1. substrate-free HfO2 film 4 cation layers thick, cut parallel to the (111) plane of the non-polar Pbcn crystal, bare slab, Miller indices for a 4.9 × 5.7 × 5.2 Å cell: r²SCAN+rVV10 (remark: not checked against measurements; it may have no barrier to the lower form; only metastable) average bond distance in metal layer 1 counting inward from the surface (mean of top and bottom) 2.046 Å, average bond distance in metal layer 2 counting inward from the surface (mean of top and bottom) 2.079 Å
2. a free-standing (100) film of 6 cation layers cut from antipolar orthorhombic (Pbca) ZrO2, indexed on a 10.1 × 5.3 × 5.1 Å cell, at -3% biaxial strain, bare: r²SCAN+rVV10 (remark: not checked against measurements) average bond distance in metal layer 1 counting inward from the surface (mean of top and bottom) 2.064 Å, average bond distance in metal layer 2 counting inward from the surface (mean of top and bottom) 2.100 Å, average bond distance in metal layer 3 counting inward from the surface (mean of top and bottom) 2.131 Å
3. freestanding Hf0.5Zr0.5O2 membrane with (001) faces and 6 cation layers, derived from the tetragonal P42/nmc polymorph, (hkl) in the 3.6 × 3.6 × 5.2 Å cell setting, Hf/Zr ordered in alternate planes, 2×1 in-plane supercell, no adsorbates: r²SCAN+rVV10 (remark: not checked against measurements; it may have no barrier to the lower form; only metastable) average bond distance in metal layer 1 counting inward from the surface (mean of top and bottom) 2.049 Å, average bond distance in metal layer 2 counting inward from the surface (mean of top and bottom) 2.110 Å, average bond distance in metal layer 3 counting inward from the surface (mean of top and bottom) 2.131 Å
4. unsupported 4-cation-layer slab model of the rutile (P42/mnm) TiO2 (110) surface, double-sided adsorption, 2 H2O per side per (2×1) cell of 38 Å²: r²SCAN+rVV10 (remark: not checked against measurements) average bond distance in metal layer 1 counting inward from the surface (mean of top and bottom) 1.939 Å, average bond distance in metal layer 2 counting inward from the surface (mean of top and bottom) 1.946 Å